CdZn7Te8 (space group P3m1) by DFT-r2SCAN → enthalpy of formation -0.55 eV atom⁻¹
CIF$_3$ (space group No. 36), +1.5% (010) biaxial strain by SevenNet-0+D3(BJ) (machine-learned potential) → energy difference ΔE with respect to the unstrained lattice 0.400 meV per atom, average in-plane normal stress (+ tensile, − compressive) 0.191 GPa
HgZnS2 (space group R3m) by PBEsol+D3(BJ) → atomic volume 21.6 Å3/atom
WCo$_4$Al$_3$ (space group No. 139) by DFT-PBEsol → atomic volume 11.9 Å3/atom
V$_7$AlN$_2$ (space group No. 225) by BEEF-vdW → enthalpy of formation -0.52 eV atom⁻¹
SrLaFe$_2$O$_5$ (space group No. 123) by PET-OMat-S (machine-learned potential) → modulus of rigidity (Hill average) 49.73 GPa, Hill Young's modulus E$_H$ 130.3 GPa, C11 196.0 GPa, C12 133.6 GPa, C13 62.18 GPa, C33 154.5 GPa
Cu$_3$GeTe$_2$ (space group No. 194) by DFT-HSE06 → calculated band gap E$_g$ 0.00 eV
PdNiSn$_6$ (space group No. 2) by SOGGA → density of states N(E) averaged over approximately E$_F$ ± 0.2 eV 0.469 states/eV per atom
Zr$_2$In$_2$C (space group No. 166) by DFT-PBEsol (remark: without LO-TO splitting) → ω$_{max}$(Γ) 591 cm⁻¹
Cd$_2$SiTe$_4$ (space group No. 121), keeping the Hg$_2$SiTe$_4$ lattice by DFT-PBEsol → modulus of rigidity (Hill average) 12.20 GPa, Hill Young's modulus E$_H$ 31.72 GPa, C11 41.56 GPa, C12 13.87 GPa, C13 23.33 GPa
Co$_5$Ni$_2$Si$_2$Ge$_2$ (space group No. 156) by DFT-PBEsol → atomic volume 11.3 Å3/atom
orthorhombic perovskite KNbO$_3$, under an applied pressure of 5 GPa by DFT-PBEsol → effective mass of electrons 0.43 m₀
MgPb$_4$S$_3$Se$_2$ (space group No. 160) by DFT-HSE06 → calculated band gap E$_g$ 1.13 eV
alpha-Mg$_2$C$_3$ by PBEsol+D3 → hole effective mass (harmonic mean over directions) 1.211 m₀
K$_3$NaNb$_4$O$_{12}$ (space group No. 229), -3.6% (111) biaxial strain by DFT-PBEsol (remark: doubtful) → hole effective mass (harmonic mean over directions) 1.446 m₀
Co$_3$AuSn$_6$ (space group No. 166) by HSEsol → atomic volume 18.5 Å3/atom
MnPb$_3$O$_8$ (space group No. 166) by r²SCAN+rVV10 → atomic volume 12.7 Å3/atom
C$_5$H$_5$NO$_3$ (space group No. 62), under an applied pressure of 1 GPa by rVV10 → min. optical phonon freq. at Γ (imag. as negative) -44.01 cm⁻¹
Hg$_3$Cd$_5$S$_7$Se (space group No. 156) by DFT-PBEsol → min. optical phonon freq. at Γ (imag. as negative) 17.74 cm⁻¹
Y2SSe2 (space group C2/m) by PET-MAD-S 1.6 (machine-learned potential) → enthalpy of formation -2.28 eV atom⁻¹
IrMo7 (space group Fm-3m) by DFT-PBEsol → atomic volume 15.2 Å3/atom
WGe2 (space group I4/mmm), +1.2% biaxial strain in the (001) plane by DFT-r2SCAN → perpendicular strain ε$_⊥$ along the (001) normal -0.511 %
Co2PdFe2 (space group C2/m) by EAM (force field) → min. optical phonon freq. at Γ (imag. as negative) 153.4 cm⁻¹
SrMg$_2$Hg$_6$ (space group No. 71) by MACE-MPA-0 (machine-learned potential) (remark: doubtful: it relaxed to a cell whose proportions differ from the given one's by over 8%) → atomic volume 25.5 Å3/atom